DFT results

formula; system; method; remark; result
α-quartz SiO2(0001) with 9.7 geminal silanols per nm²; "etch step (*O)SiCl3 + HF(g) → *OH + SiCl3F(g) (HF breaking the last Si-O back bond; once the site has reacted with 1 HCl), 1.44 nm² cell"; transition-state theory on HSE06-D3(BJ)//r2SCAN+rVV10; "r2SCAN+rVV10 missed its lab check on barriers; a higher saddle may lie on the way"; "log10 reaction rate (s⁻¹ per free site, from gas, 1 Torr, 25 °C) -14.6; log10 reaction rate (s⁻¹ per free site, from gas, 1 Torr, 250 °C) -7.4; log10 reaction rate (s⁻¹ per free site, from gas, 1 Torr, 600 °C) -3.5; base-10 logarithm of the first-order rate constant in s⁻¹ for reaction of the adsorbed reactant at 25 °C -11.3; base-10 logarithm of the first-order rate constant in s⁻¹ for reaction of the adsorbed reactant at 250 °C -1.5; base-10 logarithm of the first-order rate constant in s⁻¹ for reaction of the adsorbed reactant at 600 °C 3.7"
slab of Si(111) in which every first-layer atom is bonded to one CH3; etch step (*Si)3Si(CH3) + HF(g) → (*Si)2SiF(CH3) + *SiH (HF breaking the Si-Si back bond), 1.15 nm² cell; transition-state theory on RPBE//r2SCAN+rVV10; "r2SCAN+rVV10 missed its lab check on barriers; a lower path may exist"; "log10 reaction rate (s⁻¹ per free site, from gas, 1 Torr, 25 °C) -42.8; log10 reaction rate (s⁻¹ per free site, from gas, 1 Torr, 250 °C) -23.2; log10 reaction rate (s⁻¹ per free site, from gas, 1 Torr, 600 °C) -12.7"
adsorbate-free Si0.5Ge0.5(001)-(2×1) with its in-plane lattice constrained to that of Si (−2.0%); reaction PH3(g) → PH2* + H* (dissociative adsorption) at the two atoms of one dimer (bare Si and bare Si), 2.36 nm² cell; transition-state theory on rev-vdW-DF2//r2SCAN+rVV10; "r2SCAN+rVV10 missed its lab check on barriers; one random arrangement of the alloy"; "base-10 logarithm of the per-site rate (s⁻¹, per free site) of barrier crossing from the gas at 1 Torr and 400 °C 4.2; base-10 logarithm of the per-site rate (s⁻¹, per free site) of barrier crossing from the gas at 1 Torr and 600 °C 3.8; base-10 logarithm of the per-site rate (s⁻¹, per free site) of barrier crossing from the gas at 1 Torr and 800 °C 3.6; base-10 logarithm of the per-site rate (s⁻¹, per free site) of barrier crossing from the gas at 1 Torr and 1000 °C 3.5; log₁₀ of the first-order rate constant for reaction from the adsorbed state, in s⁻¹, at 400 °C 6.5; log₁₀ of the first-order rate constant for reaction from the adsorbed state, in s⁻¹, at 600 °C 7.9"